Q: What does r2SCAN+D3(BJ)-ATM give for the (001) surface of BaTiO3 (space group C2/m) (12.1 Å film)?
A: The calculated Eg^dir is 3.890 eV.
In the lab, bulk BaTiO3 (P4mm) shows a smallest direct gap of 3.05 eV (298 K, optical absorption).

Q: What does HISS give for the (110) surface plane of Y3Cu4Zn2 (space group C2/m, no. 12) (3.9-Å-thick slab)?
A: The near-Fermi-level density of states (DOS, window half-width ≈ 0.2 eV) is 0.630 states/eV per atom.

Task: estimate the HSE06 result for a neutral S vacancy in Be2Zn4SSe5 (space group P3m1) (48-atom cell).
Answer: calculated maximum gap around the Fermi energy 2.540 eV and calculated ε(lowest unoccupied) − ε(highest occupied) 2.540 eV

Task: estimate the SevenNet-l3i5 (machine-learned potential) result for Rb2TeO2F4 (space group C2/m, no. 12) (remark: without LO-TO splitting).
Answer: highest phonon wavenumber at q = 0 (without LO–TO splitting) 793 1/cm

Q: What does optB88-vdW give for the (010) surface plane of Nb3W3Mo2 (space group Immm, no. 71) (9.0-Å-thick slab) (remark: doubtful: it includes the strain energy of another functional's geometry)?
A: The E_surf is 2.97 J/m2.

Q: What does PBEsol give for a neutral P vacancy (site 2 of 2) in MgMn2P2O8F2 (space group P1) (30-atom cell) (remark: doubtful: the cell isn't fully relaxed)?
A: The calculated maximum gap around the Fermi energy is 0.505 eV and the calculated ε(lowest unoccupied) − ε(highest occupied) is 0.040 eV.

Task: estimate the optB88-vdW result for a substitutional Mg impurity at the Si site (Mg(Si)) in BaSi2 (space group P4_332, no. 212) (1 in every 16 substituted) (remark: doubtful: it includes the strain energy of another functional's geometry).
Answer: energy of substitution 0.31 eV

Task: estimate the PBEsol+D3(BJ) result for CdHg2C3N6 (space group C2/m, no. 12) (remark: doubtful: it includes the strain energy of another functional's geometry).
Answer: heat of formation 0.33 eV atom⁻¹

Q: What does LDA give for a sheet of PtS2 (space group P63mc) (2 layers) (remark: doubtful)?
A: The ionization potential is 5.93 eV.

Task: estimate the PBEsol result for ScPtZn (space group P-62m).
Answer: heat of formation -0.90 eV atom⁻¹

Q: What does MACE-MPA-0 (machine-learned potential) give for the neutral In self-interstitial (In(i)) in Ti5In3 (space group Cmmm, no. 65) (32-atom host supercell, In-rich regime)?
A: The E_form is 3.06 eV.

Q: What does HSE06 give for the (110) surface plane of VRhNiZn (space group P4mm, no. 99) (7.7-Å-thick slab)?
A: The WF is 4.78 eV.

Q: What does PET-OMat-S (machine-learned potential) give for NbNiAl2 (space group P4/mmm, no. 123)?
A: The bulk elastic modulus is 154 GPa.

Q: What does LDA give for MgPd2Ga (space group P4/mmm, no. 123)?
A: The near-Fermi-level density of states (DOS, window half-width ≈ 0.4 eV) is 0.390 states/eV per atom.

Q: What does r2SCAN+SOC give for the (001) surface of Au5Ag2In3 (space group C2/c) (10.3 Å film)?
A: The WF is 4.53 eV.

Task: estimate the LDA result for a (110) film of BaCd (around 9 angstroms thick, outermost barium swapped out for strontium).
Answer: near-Fermi-level density of states (DOS, window half-width ≈ 0.2 eV) 0.839 states/eV per atom

Task: estimate the LDA result for the (010) surface plane of Sc2Ni2Zn (space group Immm, no. 71) (10.2-Å-thick slab) (remark: doubtful: it includes the strain energy of another functional's geometry).
Answer: E_surf 2.02 J/m2

Q: What does HSE06 give for a substitutional Al impurity at the In site (Al(In)) (4-fold site) in SrPt2In2 (space group P-1, no. 2) (1 in every 12 substituted) (remark: doubtful: it includes the strain energy of another functional's geometry)?
A: The energy of substitution is -0.44 eV.

Task: estimate the r2SCAN+D3(BJ) result for TaW2S4Se2 (space group Cm, no. 8).
Answer: near-Fermi-level density of states (DOS, window half-width ≈ 0.4 eV) 0.281 states/eV per atom

Q: What does HSEsol give for the (0001) surface plane of MoRu2 (space group P6_3/mmc, no. 194) (6.5-Å-thick slab)?
A: The calculated VBM–CBM gap is 0.00 eV.

Task: estimate the HSE06 result for Te substituting for Al in MgAl2O4 (space group Cmcm) (1 in 12) (remark: doubtful: differences from other cells or methods may come from unequal k-meshes, smearings or other settings).
Answer: maximum local spin moment 0.179 Bohr magnetons

Q: What does r2SCAN+D3(BJ) give for a neutral Nb antisite on the W site (Nb(W)) (site 2 of 2) in NbW2MoSe8 (space group Cm, no. 8) (pure-element reservoirs, 24-atom supercell)?
A: The E_form is -1.03 eV.

Q: What does r²SCAN give for CaAl2SiO6 (space group Cc, no. 9)?
A: The calculated maximum gap around the Fermi energy is 5.611 eV and the calculated ε(lowest unoccupied) − ε(highest occupied) is 5.611 eV.

Q: What does HSE06 give for the (001) surface plane of VSnS4 (space group P2_1/c, no. 14) (12.4-Å-thick slab)?
A: The near-Fermi-level density of states (DOS, window half-width ≈ 0.2 eV) is 0.145 states/eV per atom, the spin polarization around the Fermi energy is 20.85 % and the maximum local spin moment is 1.765 Bohr magnetons.